Crystal  Symmetry  System  Theory  Calculated smallest direct gap [eV]
Ge1 Si1  No. 187  at 1.5 GPa  HSE06  0.885